{"formula": "ordered GaP0.25As0.75", "sg": "No. 156", "case": "neutral antisite P on the Ga sublattice (site 7 of 8), 48-atom supercell", "xc": "DD-r2SCANH", "net spin moment of the cell [μB]": 0.000, "largest spin moment on one atom [μB]": 0.000}
{"formula": "TaMo2CrN2", "sg": "No. 99", "case": "W-for-Ta substitution, site fraction 1/4", "xc": "HSE06 hybrid DFT", "remark": "doubtful: the k-mesh, or the interpolation on it, may be too coarse", "net spin moment of the cell [μB]": 6.951}
{"formula": "tetragonal SrTiO3", "sg": "I4/mcm", "case": "Au substituting for Ti, 1 in 8", "xc": "r2SCAN meta-GGA", "remark": "doubtful", "net spin moment of the cell [μB]": 0.111, "largest spin moment on one atom [μB]": 0.049}
{"formula": "rock-salt tin monoselenide", "sg": "No. 225", "case": "Nb-for-Sn substitution, 25% Nb doping", "xc": "DFT-LDA", "remark": "doubtful: the moment doesn't fit the electron count, so bands are partly filled on this k-mesh", "net spin moment of the cell [μB]": 2.789, "largest spin moment on one atom [μB]": 2.410}